Within r2SCAN+rVV10, a free-standing (01-11) film of 6 cation layers cut from hexagonal (P-3m1) La2O3 (indexed on a 3.9 × 3.9 × 6.1 Å cell, at -2% biaxial strain, bare) (remark: not checked against measurements) is found to have a surface energy (mean of both faces, relative to the equally strained crystal) of 0.91 J/m2, an energy relative to the bulk hexagonal (P-3m1) phase without strain of 260.5 meV per cation, an energy of the equally strained crystal that it was cut from relative to the bulk hexagonal (P-3m1) phase without strain of 13.2 meV per cation and a magnitude of the difference between its faces' vacuum levels of 0.00 eV.
An O atom (bonded to 1 In and 2 Ga; 3.61 Å from the defect) at interstitial H (charge -1; as a hydroxyl; nearest metals Ga at 2.4 Å, In at 2.8 Å, In at 2.8 Å, Ga at 2.9 Å and Zn at 2.9 Å) in amorphous InGaZnO4 of low density (5.53 g/cm³) was studied in HSE06 on r2SCAN geometries (remark: such values missed their lab check; a learned potential made the glass; it may ionize in a larger cell; metals trap two of the electrons, and in HSE06 such forms are almost never as stable as charge +1; includes a lasting rearrangement of the glass; the sign means little, as η is near 1), where its quadrupole coupling C_Q of ¹⁷O equals -5.11 MHz.
Within DFT (PBEsol), carbon atoms inserted at random interstitial positions in hexagonal titanium [P6_3/mmc] (6.2 per 100 lattice sites) is found to have a root-mean-square displacement of the atoms from their lattice sites of 0.05 Å, a largest principal strain against the perfect crystal at equal volume (in any cell, uncertain by up to 2 points) of 0.4 % and a mean number of Ti neighbors of an interstitial of 6.
Within r2SCAN+rVV10 with HSE06 band edges, the carbon interstitial (C_i) in 2H-molybdenum ditelluride [P6_3/mmc] (remark: a lower state may be missing; a charge may not be stable) is found to have a zero phonon line (electron capture at charge +1) of 0.83 eV, a relaxation energy (electron capture at charge +1) of 0.29 eV, a mean phonon energy (electron capture at charge +1) of 35 meV, a lower bound on the Huang Rhys factor (electron capture at charge +1) of 8.2, a classical barrier to nonradiative capture (electron capture at charge +1) of 0.26 eV and an emission width at 300 K (electron capture at charge +1) of 0.31 eV.
gaseous MoBr (name: molybdenum monobromide) was studied in CCSD(T)//ωB97X-D3(BJ) (remark: not checked against measurements), where its vertical electron affinity equals 1.17 eV, its adiabatic electron affinity equals 1.36 eV and its anion vertical detachment energy equals 1.51 eV.
Within DD-RSH-CAM, germanium substituting for indium (Ge_In) in w-indium(III) nitride (remark: a further charge may be stable; this method missed its lab check) is found to have a highest stable charge of 1 e and a lowest stable charge of 0.00 e.
Within r2SCAN meta-GGA, a Zn atom (bonded to 4 O; 3.30 Å from the defect) at an O vacancy holding one H (charge -1; as H on metal; the missing O was bonded to 3 In; nearest metals In at 1.4 Å, In at 2.1 Å, In at 2.3 Å, Zn at 2.9 Å and Zn at 3.3 Å) in amorphous In-Ga-Zn oxide (In:Ga:Zn = 4:2:3) (remark: not checked against measurements; a learned potential made the glass; it may ionize in a larger cell; metals trap two of the electrons, and in HSE06 such forms are almost never as stable as charge +1; without the cell's charged background, about 0.2 eV higher per unit of positive charge; with the core hole its sign may differ) is found to have an initial-state Zn 1s binding-energy shift (relative to its element's mean in the defect-free film) of 0.25 eV and an initial-state Zn 1s binding-energy shift (relative to the same atom without the defect) of -0.02 eV.
Within r2SCAN meta-GGA, the 180° (010) wall between ferroelectric domains of Pca21 orthorhombic HfO2 (with the tetragonal pattern reversed and the polar layers shifted by half a cell, at -1% biaxial strain across the polar axis) (remark: not checked against measurements) is found to have a change in polarization across the wall (with oxygen staying in its cation tetrahedron) of 110.9 μC/cm².
H2O adsorbed on bare NiAl(110) (coverage 1.08 per nm², intact) was studied in RPBE (remark: the same calculation in r2SCAN+rVV10 missed its lab check), where its adsorption energy (negative if bound) equals -0.22 eV.
Within transition-state theory on r2SCAN+rVV10, aniline adsorbed on β-Si3N4(0001) surface terminated with 6.0 Si-H and 6.0 NH groups per nm² (1.50 nm² cell, gas at 10 Pa) (remark: not checked against measurements) is found to have a log10 of the equilibrium fractional coverage by the intact molecule, ignoring reactions (250 °C) of -7.5.
Within RPBE//r2SCAN+rVV10, the etch step (*Si)SiCl3 + Cl2(g) → *SiCl + SiCl4(g) (Cl2 breaking the last Si-Si back bond; once the site has reacted with 2 HCl) on Si(111) with one H bonded to every outermost Si atom (1.15 nm² cell) (remark: not checked against measurements) is found to have a reaction energy (from the separated reactants to the separated products) of -3.72 eV.
loss of neutral OAc from Rh(OAc)2⁻ to form Rh(OAc)⁻ in the gas phase was studied in ωB97M-V//ωB97X-D3(BJ) (remark: not checked against measurements; a ground state's spin is unsure), where its dissociation energy at 0 K equals 4.94 eV.
Within PBEsol ΔSCF on r2SCAN+rVV10 geometries, an O atom (in C8H10O2Ru; bonded to C, and to 2 Mo of the surface) of reacted tricarbonyl(2,3-dimethylbutadiene)ruthenium (split into C8H10O2Ru (on Mo and O) and CO (on Mo)) on (110) surface of molybdenum with a 2×1 superstructure of oxygen in threefold hollows at half-monolayer coverage (coverage 0.89 per nm²) (remark: not checked against measurements; other products may be lower) is found to have a core-level O 1s binding-energy shift (relative to O bonded to C in gaseous Ru(dmbd)(CO)3, after adding the adsorbate-free surface's work function) of -2.21 eV.
Cu_i in amorphous Si2N2O (Fermi level at mid-gap) was studied in PBEsol on r2SCAN geometries (remark: not checked against measurements; a learned potential made the glass; the guest binds to a flaw of the glass in some cells), where its most stable charge state equals 1 e.
Bis(diethylamino)silane adsorbed on a full inhibitor layer of aniline (bound by aniline → C6H6N* + ½ H2; 2.0 per nm²), less one molecule per cell, on bare W(110) slab (1.48 nm² cell, gas at 10 Pa) was studied in transition-state theory on rev-vdW-DF2//r2SCAN+rVV10 (remark: not checked against measurements; with estimated vibrations), where its log10 of the equilibrium fractional coverage by the intact molecule, ignoring reactions (250 °C) equals 0.0.
Within r2SCAN on HSE06 geometries, the fluorine interstitial (F_i) in zinc-blende SiGe (an ordered alloy, charge 0, spin 1/2, about Cs symmetry, nucleus: F with 1 Si at 1.64 Å, part of the defect, 2.2 Å from the atom with the most spin) (remark: this charge is never the stable one) is found to have a net spin on the atom (in its Voronoi cell) of 0.037 electrons.
Within LDA + Landauer transport, Ru at the Σ5 (210)[001] symmetric tilt grain boundary in fcc Cu (substituting for Cu, 3.5 solute atoms per nm²) (remark: the same calculation in r2SCAN missed its lab check on pure metals' clean boundaries; what a magnetic solute adds depends strongly on the functional; the functionals differ on the solute's moment; may not be converged; its magnetic state is unsure) is found to have a specific resistance added to the clean boundary's of 0.399 fΩ m², a specific resistance of 0.535 fΩ m², a mean electron reflection probability of 38.3 % and a Landauer conductance per area of 0.7156 ×10¹⁵ S/m².
the Σ13 (510)[001] symmetric tilt grain boundary in CsCl-type RhAl was studied in r2SCAN meta-GGA, where its shortest Al-Al distance equals 2.60 Å, its shortest Al-Rh distance equals 2.45 Å and its shortest Rh-Rh distance equals 2.59 Å.
Within HSE06-D3(BJ)//r2SCAN+rVV10, the etch step (*O)SiF3 + MeOH(g) → *OH + SiF3(OCH3)(g) (MeOH breaking the last Si-O back bond; once the site has reacted with 2 HF) on α-cristobalite SiO2(101) surface with 4.9 single silanols/nm² (1.63 nm² cell) (remark: the saddle covers only a later part of the step) is found to have a calculated gap of the thin slab with its surface states (at the transition state) of 7.43 eV.
polar orthorhombic (Pca21) HfO2 with uncompensated vacancies on 3.12% of the O sites (stress-free, Hf32O62 cell, single domain, axis 1 the long one and 3 along the polarization as counted from fluorite) was studied in r2SCAN+rVV10 (remark: not checked against measurements), where its elastic constant C11 equals 405 GPa, its elastic constant C22 equals 403 GPa, its elastic constant C33 equals 375 GPa, its elastic constant C23 equals 127 GPa, its elastic constant C13 equals 117 GPa and its elastic constant C12 equals 157 GPa.
The ligand transfer F* + SiCl2(CH3)2 → Cl* + SiFCl(CH3)2, which hands Cl to a top Al atom (originally bonded to 3 O and 3 F) on fluorinated α-Al2O3(0001), with 15.3 F per nm² (1.37 nm² cell) was studied in RPBE//r2SCAN+rVV10 (remark: r2SCAN+rVV10 missed its lab check on barriers; a surface atom is also pulled from its site; the product has a lower form), where its overall barrier (largest rise from any state to a later one, desorption included) equals 3.78 eV.
An O atom (bonded to 3 Ga; 3.42 Å from the defect) at interstitial H (charge -1; as a hydroxyl; nearest metals Ga at 2.6 Å, Ga at 2.6 Å, In at 2.8 Å, Ga at 3.1 Å and Ga at 3.1 Å) in amorphous In-Ga-O with In:Ga = 1:5 was studied in LAK on r2SCAN geometries (remark: such values missed their lab check; a learned potential made the glass; metals trap two of the electrons, and in HSE06 such forms are almost never as stable as charge +1), where its quadrupole coupling C_Q of ¹⁷O equals 4.78 MHz.
hexagonal GaAu2Mg [P6_3/mmc] was studied in DFT (PBEsol) (remark: not checked against measurements), where its product ρλ of resistivity and mean free path (constant mean free path, along a) equals 11.2 ×10⁻¹⁶ Ω m², its product ρλ of resistivity and mean free path (constant mean free path, along c) equals 25.6 ×10⁻¹⁶ Ω m² and its product ρλ of resistivity and mean free path (constant mean free path, averaged over directions) equals 13.8 ×10⁻¹⁶ Ω m².
the reaction SnCl2(NH2)(g) → SnCl(NH2)(g) + Cl(g) was studied in B2GP-PLYP-D3(BJ)//ωB97X-D3(BJ) (remark: not checked against measurements), where its bond dissociation energy at 0 K equals 1.83 eV.